DFT results

We ran r2SCAN+rVV10 on wurtzite MgTe (P63mc) and found that its Pugh's ratio B/G is 3.03, its longitudinal elastic wave velocity (v<sub>l</sub>) is 3.83 km s⁻¹, its transverse sound velocity is 1.84 km s⁻¹, its Debye-averaged speed of sound is 2.06 km s⁻¹, its Debye temperature (Θ<sub>D</sub>) is 191 K and its minimum phonon thermal conductivity is 0.40 W m-1 K-1.

We ran r2SCAN+rVV10 on InTe<sub>2</sub> (Cmcm) and found that its N(E<sub>F</sub>) with SOC is 0.27 per eV per atom.

When Nd<sub>2</sub>Ru<sub>3</sub>Ge<sub>5</sub> (Ibam) is calculated with r²SCAN, the interband imaginary permittivity ε″ at 0.5 eV is 41, the interband imaginary permittivity ε″ at 0.75 eV is 34, the interband imaginary permittivity ε″ at 1 eV is 28, the interband imaginary permittivity ε″ at 1.25 eV is 24, the interband imaginary permittivity ε″ at 1.5 eV is 18 and the interband imaginary permittivity ε″ at 2 eV is 17.

We ran r²SCAN on Nb<sub>4</sub>Ge<sub>2</sub>CN (P-3m1) and found that its L* is 79, its CIELAB a* is 4, its color parameter b* is 1 and its chroma in the CIE L*a*b* colour space is 4.